Y2ScSe4 (Imma) by r²SCAN+rVV10 -> mean Bader effective charge QB of Y 1.86 e, mean Bader effective charge QB of Sc 1.72 e, mean Bader effective charge QB of Se -1.36 e
Sr5Pd2Zn5 (C2/m) by r2SCAN -> mean Bader effective charge QB of Sr 1.30 e, mean Bader effective charge QB of Pd -1.28 e, mean Bader effective charge QB of Zn -0.78 e